At the LDA+U level, ordered PbTi₀.₅Hf₀.₅O₃ (P4/mmm) (at 2 GPa) shows a calculated smallest direct gap of 1.965 eV.
Experimentally, Al2O3 (α, R-3c) has a band gap of 8.8 eV (direct). According to LDA, Al2O3 (R3m) has a calculated smallest direct gap of 4.141 eV.
As measured, unstrained PbS (rocksalt, Fm-3m) has a smallest direct gap of 0.41 eV (300 K). At the GW (G0W0 from PBE) level, rock-salt lead(II) sulfide (+1.5% biaxial strain in the (001) plane) shows a calculated smallest direct gap of 0.882 eV.
According to SCAN, ordered Mg₀.₅Cd₀.₂₅Zn₀.₂₅O (P3m1) (-1% biaxial strain in the (11-20) plane) has a calculated smallest direct gap of 1.361 eV.
At the HSE06@PBE level, NaCO2 (P21/c) (+0.5% uniaxial strain along [010]) shows a calculated smallest direct gap of 5.227 eV.
At the PBE0@PBE level, orthorhombic zinc tin nitride (Pna2₁) shows a calculated smallest direct gap of 1.963 eV.
At the HSEsol level, a freestanding sheet of BiSbTe₃ shows a calculated smallest direct gap of 1.398 eV.
According to r²SCAN, WCrS2Se2 (P3m1) (-3% biaxial strain in the (0001) plane) has a calculated smallest direct gap of 0.815 eV.
According to PBEsol, BaSr₂Ti₃O₉ (P3̄m1) (+1% biaxial strain in the (11-20) plane) has a calculated smallest direct gap of 1.975 eV.
In the lab, CsCl (CsCl type, Pm-3m) shows a band gap of 8.3 eV (mostly low-temperature values). At the GW (G0W0 from PBE) level, rock-salt CsCl (Fm-3m) shows a calculated smallest direct gap of 7.703 eV.
At the HSE06@PBE level, Ba₃Sn₂ (P4₃2₁2) (-0.5% uniaxial strain along [001]) shows a calculated smallest direct gap of 1.000 eV.
According to GW (G0W0 from PBEsol), ordered Ge₀.₂₅Si₀.₇₅O₂ (Pmmm) has a calculated smallest direct gap of 6.669 eV.
At the HSE06+D3(BJ)-ATM level, Ba₂CaTi₃O₉ (Cmmm) (+1.2% shear strain between [001] and [100]) shows a calculated smallest direct gap of 3.382 eV.
At the GLLB-SC level, HfWO₅ (I4mm) (at 5 GPa) shows a calculated smallest direct gap of 3.575 eV.
According to HSE06@PBE, ordered Hf₀.₇₅Zr₀.₂₅Se₂ (Amm2) has a calculated smallest direct gap of 1.084 eV.
According to HSEsol, ordered TlMg₀.₅Zn₀.₅H₃ (Fm3̄m) (+2.4% biaxial strain in the (110) plane, other dimensions held) (remark: doubtful: the step to a band edge, which was taken from another method's bands, may not hold here) has a calculated smallest direct gap of 1.573 eV.
At the PBEsol level, NaH₂N (I4̄) (at 2 GPa) shows a calculated smallest direct gap of 2.188 eV.
According to HSE06@PBE, In₃GaAl₂N₆ (P3m1) has a calculated smallest direct gap of 1.234 eV.
At the LDA level, SrPbTi₂O₆ (Pmm2) shows a calculated smallest direct gap of 2.162 eV.
At the GW (G0W0 from PBE) level, ordered Ge₀.₅Si₀.₅O₂ (Cmmm) shows a calculated smallest direct gap of 4.927 eV.
According to r2SCAN0, LuAlTa₂O₈ (P2) (on the lattice of LuScTa2O8) has a calculated smallest direct gap of 6.423 eV.
At the mBJ level, β-zinc pyrovanadate (C2/m) (+3% biaxial strain in the (010) plane) shows a calculated smallest direct gap of 2.858 eV.
According to PBE, SnCSi₂O₈ (C2) (+3% biaxial strain in the (010) plane, other dimensions held) has a calculated smallest direct gap of 2.897 eV.
According to GW (G0W0 from PBE), 2H-LiNbS₂ (P6₃/mmc) (at 8 GPa) has a calculated smallest direct gap of 1.984 eV.